Computed values

r2SCAN+D3(BJ) predicts that C6H9N3S2 in P21 (-1.2% biaxial strain in the (001) plane) has an energy relative to the unstrained structure of 0.212 meV atom⁻¹ and a mean in-plane stress σ∥ (positive = tensile) of -0.227 GPa.
PET-OMat-S (machine-learned potential) predicts that CaLaPt2Ni6B2 in P6/mmm (-2% biaxial strain in the (0001) plane) has an energy relative to the unstrained structure of 9.090 meV atom⁻¹ and a mean in-plane stress σ∥ (positive = tensile) of -5.572 GPa.